Computed values

Task: estimate the r²SCAN result for AgRu$_{2}$ [P$\bar{6}$m2, hexagonal].
Answer: magnetic moment per atom 0.19 μ_B/atom

Task: estimate the LDA result for ordered PdAl$_{0.5}$In$_{1.5}$ [Pn$\bar{3}$m, cubic].
Answer: mean atomic volume 19.7 Å³ per atom

Task: estimate the r²SCAN result for HfTiZr$_{4}$N$_{6}$ [P3m1, trigonal].
Answer: theoretical density 8.075 g/cm³, average nearest-neighbour interatomic distance 2.250 Å, cell parameter a 3.199 Å, lattice constant c 15.67 Å and average distance from the Hf site to its 6 nearest neighbors 2.239 Å

Task: estimate the rigid-ion Morse (force field) result for ordered Sn$_{0.5}$Si$_{0.5}$O$_{2}$ [I$\bar{4}$, tetragonal] (+3% biaxial strain parallel to (001)) (remark: doubtful).
Answer: E$_{strain}$ 7.336 meV atom⁻¹ and ⟨σ$_{∥}$⟩ (tension positive) 1.732 GPa

Task: estimate the vdW-DF-cx result for 1T-TaSe$_{2}$ [P$\bar{3}$m1, trigonal].
Answer: density of states N(E) averaged over approximately E$_{F}$ ± 0.2 eV 0.491 states/eV per atom and mean carrier speed at the Fermi energy 5.639 10⁵ m/s

Q: What does rVV10 give for SnZnO$_{3}$ [C2/m, monoclinic]?
A: The incompressibility is 58 GPa.

Q: What does HSE06 give for Mg3ZrPt4 [Im-3m] (remark: doubtful: it includes the strain energy of another functional's geometry)?
A: The ΔE$_{f}$ is -0.97 eV/atom.

Task: estimate the PBEsol result for InAg$_{2}$Cu [I4/mmm, tetragonal] (remark: without LO-TO splitting).
Answer: maximum zone-center phonon frequency (no LO-TO splitting) 172 1/cm

Task: estimate the HSEsol result for PdP$_{2}$ [C2/c, monoclinic].
Answer: theoretical E$_{g}$^dir 1.344 eV

Q: What does LDA give for ScSbSe [I4/mmm, tetragonal] (lattice fixed to that of ScAsSe) (remark: doubtful: the k-mesh, or the interpolation on it, may be too coarse)?
A: The density of states N(E) averaged over approximately E$_{F}$ ± 0.2 eV is 0.091 states/eV per atom.

Q: What does r²SCAN give for Mo$_{2}$YLaB$_{2}$N$_{2}$ [P4mm, tetragonal]?
A: The room-temperature resistivity is 14.9 micro-ohm cm.

Q: What does PBEsol give for SrYAgSeTe2 [Cmcm]?
A: The electron band mass is 0.57 m_e.

Task: estimate the PBEsol result for VS [Pnma] (-0.5% biaxial strain in the (001) plane).
Answer: longest S bond length in the first coordination shell 2.470 Å and ε$_{zz}$ (z normal to the (001) plane) 0.441 %

Q: What does PBEsol give for Th$_{2}$As$_{2}$Se [P$\bar{3}$m1, trigonal]?
A: The ΔE$_{f}$ is -1.21 eV/atom.

Q: What does PBEsol give for Li$_{2}$KSb [R$\bar{3}$m, rhombohedral]?
A: The minimum optical phonon frequency ω$_{min}$ at the Γ point (imaginary modes negative) is 66.62 1/cm.

Task: estimate the r²SCAN+rVV10 result for MnIrTe$_{4}$ [P2/m, monoclinic].
Answer: magnetic moment per atom 0.51 μ_B/atom